compound, functional, remark, "formation enthalpy of the neutral defect, ΔH_f(q = 0), Mo-rich, Lu chemical potential set by hcp Lu [eV]", "formation enthalpy of the neutral defect, ΔH_f(q = 0), S-rich, Lu chemical potential set by hcp Lu [eV]"
Lu_Mo defect in a free-standing 2H-MoS2 monolayer, r²SCAN+rVV10, "a lower bound, as the guest's own compounds aren't counted; not checked against measurements", 0.66, -2.11